First-principles data

DFT-r2SCAN predicts that NiPd8Cu2 (C2/m) has a partial DOS of Ni 3d states at EF per eV and Ni atom of 0.76, a partial DOS of Pd 4d states at EF per eV and Pd atom of 0.95 and a partial DOS of Cu 3d states at EF per eV and Cu atom of 0.31.
r2SCAN+rVV10 gives Ba2IrGa2 (R-3m) a partial DOS of Ba 5d states at EF per eV and Ba atom of 0.91, a partial DOS of Ir 5d states at EF per eV and Ir atom of 0.54, a partial DOS of Ga 4s states at EF per eV and Ga atom of 0.035 and a partial DOS of Ga 4p states at EF per eV and Ga atom of 0.38.
r2SCAN+rVV10 predicts that Ba2SrCu intermetallic (Cmcm, #63) has a partial DOS of Ba 5d states at EF per eV and Ba atom of 1.07, a partial DOS of Sr 4d states at EF per eV and Sr atom of 0.71 and a partial DOS of Cu 3d states at EF per eV and Cu atom of 0.043.
DFT-r2SCAN predicts that Y2Co7 intermetallic (R-3m, #166) has a partial DOS of Y 4d states at EF per eV and Y atom of 0.42 and a partial DOS of Co 3d states at EF per eV and Co atom of 0.68.
DFT-r2SCAN gives GdCo5 (P6/mmm) a partial DOS of Gd 5d states at EF per eV and Gd atom of 0.37, a partial DOS of Gd 4f states at EF per eV and Gd atom of 0.017 and a partial DOS of Co 3d states at EF per eV and Co atom of 0.85.
DFT-r2SCAN gives Sr2Ga intermetallic (C2/m, #12) a partial DOS of Sr 4d states at EF per eV and Sr atom of 0.40, a partial DOS of Ga 4s states at EF per eV and Ga atom of 0.023 and a partial DOS of Ga 4p states at EF per eV and Ga atom of 0.55.
DFT-r2SCAN gives Sr3Au intermetallic (P4/mmm, #123) a partial DOS of Sr 4d states at EF per eV and Sr atom of 0.50 and a partial DOS of Au 5d states at EF per eV and Au atom of 0.036.
r2SCAN+rVV10 predicts that Sr8RhZn2 (C2/m) has a partial DOS of Sr 4d states at EF per eV and Sr atom of 0.58, a partial DOS of Rh 4d states at EF per eV and Rh atom of 0.10 and a partial DOS of Zn 3d states at EF per eV and Zn atom of 0.003.